DFT results

Task: estimate the r2SCAN+rVV10 result for single Nb atom on Se-deficient freestanding monolayer InSe, one Se atom removed from the top surface (adatom site after deposition from below) (remark: this method missed its lab check).
Answer: Δz from the sheet mid-plane (positive upward) -4.03 Å

Q: What does r2SCAN + one-dimensional multiphonon theory with HSE06 coupling give for an interstitial Ta atom in α-aluminum(III) oxide (N↑ − N↓ equivalent to 2 μB at q = +1 and 1 μB at q = 0) (remark: other routes probably dominate; such values missed their lab check badly, and real capture can be far faster)?
A: The σ$_{n}$(T = 300 K) for direct multiphonon capture of an electron at a defect of charge +1 is 1.5e-15 cm².

Task: estimate the r2SCAN meta-GGA result for an O atom (bonded to 1 Ga and 2 Zn; 3.27 Å from the defect) at interstitial H (charge +1; as a hydroxyl; nearest metals Zn at 2.4 Å, Zn at 2.5 Å, Zn at 2.5 Å, Zn at 2.6 Å and Zn at 2.8 Å) in amorphous Ga-Zn-O with Ga:Zn = 1:5 (remark: not checked against measurements; a learned potential made the glass; includes a lasting rearrangement of the glass; without the cell's charged background, about 0.2 eV higher per unit of positive charge; with the core hole its sign may differ).
Answer: initial-state O 1s core-level binding energy shift relative to the O average in the defect-free film -0.49 eV and initial-state chemical shift of the O 1s XPS binding energy from the same atom's defect-free value -0.14 eV

Q: What does r2SCAN-D4//ωB97X-D3(BJ) give for the gas-phase protolysis Rh(C2H4)2(acac) + PH3 → Rh(C2H4)2(PH2) + Hacac (Hacac: acetylacetone (enol), acac: acetylacetonate) (remark: the same calculation in ωB97M-V missed its lab check on activation energies; the saddle lies below the separated products)?
A: The activation enthalpy ΔH‡ at 298 K for the singlet pathway from isolated reactants is 62.1 kJ/mol.

Q: What does r2SCAN meta-GGA give for vacancy-assisted Rh migration in ZrC (zirconium(IV) carbide) [Fm-3m] (replacing zirconium, with a zirconium-site vacancy as its partner) (remark: not checked against measurements)?
A: The solute–vacancy binding energy (positive = attractive) is 1.96 eV.

Q: What does rev-vdW-DF2 give for the band of the antisymmetric Ge-H stretch of GeH3 bonded to Si (mixed with the antisymmetric Ge-H stretch of GeH3 bonded to Ge; 2 modes per cell) at the reacting site after the step Ge2H6(g) → GeH3* + GeH3* (at neighbouring atoms of two dimers in one row (bare Si and bare Ge)) on Si(001)-2×1 with adsorbed H on all spectator sites (in-plane cell area of 2.4 nm²) (remark: not checked against measurements; the product may have lower forms)?
A: The integrated IR absorption intensity per cell, polarised along the surface normal is 0.3 km/mol.

Task: estimate the PBE0-D3(BJ)//ωB97X-D3(BJ) result for the gas-phase dissociative ionization e⁻ + PdH(hfac) → Pd(hfac)⁺ + H + 2 e⁻ (hfac: hexafluoroacetylacetonato) (remark: not checked against measurements).
Answer: thermochemical threshold E$_{th}$(0 K) 10.73 eV

Task: estimate the B3LYP-D4/C-PCM result for the reaction intermediate for Zr–O bond cleavage by F⁻ in Zr(OH)$_{3}$-OZr(OH)$_{3}$ (ZrO$_{2}$ cluster model) in aqueous solution (no further explicit waters, etchant at 1 mol/L, a path on which the metal first binds the new group; at this point: with the bond whole and a new group other than water on the metal).
Answer: internuclear distance of the scissile Zr–O bond to the leaving group 2.008 Å, new-bond length d(Zr–F) 2.042 Å and angle subtended at the central atom by the added group and the leaving group 94 degrees

Q: What does HSE06 hybrid DFT give for an interstitial Pt atom in HfZrO$_{4}$ (hafnium zirconate) [P2$_{1}$] (ordered alloy, elemental reference states for all atomic chemical potentials) (remark: a lower state may be missing; a hybrid suits this metal reservoir poorly; not checked against measurements)?
A: The defect formation enthalpy with the Fermi energy at midgap is 5.98 eV, the q minimizing the formation energy E$_{f}$(q) at E$_{F}$ = E$_{g}$/2 above the VBM is 2 e, the E$_{f}$(q = +4, E$_{F}$ = E$_{VBM}$) is -3.15 eV, the E$_{f}$(q = +2, E$_{F}$ = E$_{VBM}$) is 0.24 eV and the E$_{f}$(q = 0, E$_{F}$ = E$_{VBM}$) is 6.46 eV.

Q: What does r2SCAN on HSE06 geometries give for an In atom occupying a Ga lattice site neighboring a vacancy on the Ga sublattice in hexagonal gallium mononitride (charge -2, spin 1/2, about Cs symmetry, nucleus: Ga with 4 N at 1.94 to 1.95 Å, 4.4 Å from the atom with the most spin, mean of 2 alike) (remark: rough, as it's sensitive to the k-mesh; the isotropic part lacks core polarization; in a test radical the isotropic part was over 25% off the all-electron value)?
A: The Fermi contact term for ⁶⁹Ga is -8.04 MHz and the Ga-69 dipolar hyperfine constant A$_{dip}$ (A∥ = A$_{iso}$ + 2A_dip) is 0.91 MHz.

Task: estimate the PBEsol ΔSCF on r2SCAN+rVV10 geometries result for an I atom (in I2Sb; bonded to Sb; one of 2 alike) of the adsorbed product of the step O-H* + SbI3 → O-SbI2* + HI on α-cristobalite SiO$_{2}$(101) surface with 4.9 single silanol groups per nm² (areal coverage of 0.61 per square nanometer) (remark: its lab check passed, but had no case like this; the product may have lower forms; less sure, as electrons probably drifted into a level that the hole pulls down).
Answer: I 3d5/2 core-level binding energy (CLBE, from the surface's pre-adsorption vacuum level, aligned to one measured peak) 625.45 eV

Q: What does GGA-PBEsol give for the band of the skeletal bend at Ti bonded to six O (mixed with the symmetric Hf-O stretch of O bonded to Hf and two Ti; one mode per cell) at the reacting site after the step HfCl4 → HfCl3* + Cl* on bare TiO$_{2}$(110) in the rutile structure (in-plane cell area of 1.1 nm²) (remark: not checked against measurements; the product may have lower forms; rough, from few k-points)?
A: The in-plane IR intensity per cell (x + y) is 73 km/mol.

Q: What does r2SCAN meta-GGA give for an O atom (bonded to 2 In and 1 Ga; 2.77 Å from the defect) at an O vacancy holding one H (charge +1; as H on metal; the missing O was bonded to 3 In and 1 Zn; nearest metals In at 2.1 Å, In at 2.2 Å, Zn at 2.2 Å, In at 2.4 Å and Ga at 2.9 Å) in amorphous In-Ga-Zn-O (In:Ga:Zn = 3:1:1) (remark: such values missed their lab check; a learned potential made the glass)?
A: The NQCC C_Q for ¹⁷O is 5.53 MHz and the asymmetry parameter η of the electric field gradient tensor is 0.49.

Q: What does r2SCAN ΔSCF give for an O atom (neighbours In at 2.05 Å (which has 5 O), In at 2.08 Å (6 O), In at 2.13 Å (6 O)) in amorphous In-Ga-Zn-O (In:Ga:Zn = 2:3:1) (quenched sample no. 5, free of defects) (remark: not checked against measurements; a learned potential made the glass)?
A: The O 1s core-level binding energy shift relative to the O average in the defect-free film is -0.82 eV.

Task: estimate the rev-vdW-DF2 with HSE06 band edges result for an interstitial Mn atom in cristobalite-like germanium(IV) selenide [I-42d] (chemical potentials referenced to the elemental phases) (remark: a lower state may be missing; not checked against measurements).
Answer: defect formation enthalpy with the Fermi energy at midgap 0.31 eV and q minimizing the formation energy E$_{f}$(q) at E$_{F}$ = E$_{g}$/2 above the VBM 1 e

Q: What does HISS give for a Mg atom occupying a Hf lattice site in HfO$_{2}$ (hafnium(IV) oxide) [Pca2$_{1}$] (N↑ − N↓ equivalent to 1 μB at q = -1 and 0 μB at q = -2) (remark: one charge is never the lowest (negative U); this method missed its lab check)?
A: The transition level ε(1-/2-) measured from the VBM is 1.71 eV and the transition level ε(1-/2-) measured down from the CBM is 5.26 eV.